DFT results

Formula  System  Method  Remark  Highest harmonic wavenumber of H [1/cm]  net atomic charge of H from Bader analysis [e]
a-In-Sn-Zn-O (In:Sn:Zn = 1:1:1) containing an H_i defect  -1 charge state, H–Zn and H–In bond lengths 1.64 and 1.85 Å, shortest H···O distance 2.83 Å  r2SCAN meta-GGA  a learned potential made the glass; this method's wavenumbers just missed their lab check  1688  -0.42
H-occupied O vacancy in amorphous In-Mg oxide with In:Mg = 5:1  total charge +1, H lying 2.62 Å from the closest O and forming bonds of 2.00, 2.09 and 2.37 Å to In  r2SCAN meta-GGA  a learned potential made the glass; this method's wavenumbers just missed their lab check  1035  -0.50